{"formula": "monoclinic HfO2", "sg": "P21/c", "case": "Si–Y defect pair (Si_Hf–Y_Hf), charge -1, C1 symmetry", "xc": "RPBE at r2SCAN's lattice", "remark": "the structure may be metastable in r2SCAN", "average distance between the defect Si atom and 3 neighboring O atoms [angstrom]": 1.666}